DFT results

formula; space group; functional; remark; magnetization M [Bohr magnetons per atom]
indium orthoborate; P6₃/m, hexagonal; r2SCAN; -; 0.00
Hf₂K₂O₅; C2/m, monoclinic; r2SCAN; -; 0.00
Be₄Pt₂Pd₃; I4/mmm, tetragonal; r2SCAN; -; 0.00
LaRhSi; P4/nmm; r2SCAN; -; 0.00
Ga₄PtKGe₂; P4/mmm, tetragonal; r²SCAN+rVV10; -; 0.00
Al₆MgSi₄C₉; P2₁/c, monoclinic; HSEsol; -; 0.00
MoSi₂O₇; P4/mnc, tetragonal; r²SCAN+U; -; 0.00
Ti2W2AlC3; R-3m; r2SCAN; -; 0.00
molybdenum disulphide; P6̄m2, hexagonal; r²SCAN+rVV10; -; 0.00
V2WS4; P-1; r2SCAN; the magnetic order is undecided; 0.20
CdCu₂Si₃Se₈; C2, monoclinic; r2SCAN; -; 0.00
ordered Sc₀.₁₂₅Al₀.₈₇₅N; Cm, monoclinic; r2SCAN; -; 0.00
TiPb₂OF₆; C2/m, monoclinic; r2SCAN; -; 0.00
lead aluminate; Cm, monoclinic; r2SCAN; -; 0.00
Pt₁₆Co₈BP₃; Pmm2, orthorhombic; r2SCAN; -; 0.67
Ni₃LiO₄; Pm3̄m, cubic; r2SCAN; -; 0.00
nickel(II) nitrate; I4₁/a, tetragonal; r²SCAN+U; -; 0.00
SnP₂S₆; R3, rhombohedral; HSE06+D3; -; 0.00
Nd3Fe5O12; Ia-3d; r²SCAN+U; 4f moments left out; 0.25
In₂Zn₂O₅; R3m, rhombohedral; HSE06; -; 0.00
ordered GeSe₀.₂₅S₀.₇₅; P1̄, triclinic; r²SCAN+rVV10; -; 0.00
silicon nitride; P6₃/m, hexagonal; r2SCAN; -; 0.00
Be₄MgTeSe₄; P2₁, monoclinic; r²SCAN+rVV10; -; 0.00
Ni₈P; Cmmm, orthorhombic; LDA; the magnetic order is undecided; 0.23
AlBe₄CuO₆; P6₃/mmc, hexagonal; PBEsol; -; 0.00
Cr₂Sc₂GeO₁₁; R3̄, rhombohedral; r²SCAN+rVV10; -; 0.00
ZrThO₄; C2/c, monoclinic; r2SCAN; -; 0.00
CsIn4As3Se2; P42/mmc; r²SCAN+rVV10; -; 0.00
Ti₄LuGd₃O₁₄; R3̄m, rhombohedral; r2SCAN; the magnetic order is undecided; 0.32
Co2NiBe3; P-3m1; r2SCAN; the magnetic order is undecided; 0.00
BeZnSi₂N₄; P2₁, monoclinic; r2SCAN; -; 0.00
Ga15MoN16; Cm; r2SCAN; the magnetic order is undecided; 0.00